Simulation summary

At the HSE06 on r²SCAN+rVV10 geometries level, wurtzite AlN with B on 4.17% of the cation sites (stress-free, one quasi-random Al46B2N48 cell, lowest unconstrained path found for polarization reversal in 48 formula units) (remark: not checked against measurements) shows a ΔEsw (switching barrier) of 84.0 meV per formula unit.